low-density a-InGaZnO4 model with ρ = 5.24 g·cm⁻³, O atom (bonded to 1 In and 2 Ga; 3.53 Å from the defect) at an O vacancy holding one H (charge -1; as H on metal; the missing O was bonded to 2 In and 1 Ga; nearest metals In at 1.6 Å, In at 2.0 Å, In at 2.9 Å, In at 3.5 Å and Ga at 3.5 Å); LAK on r2SCAN geometries (remark: such values missed their lab check; a learned potential made the glass; metals trap two of the electrons, and in HSE06 such forms are almost never as stable as charge +1; the sign means little, as η is near 1); quadrupole coupling C_Q of ¹⁷O 4.41 MHz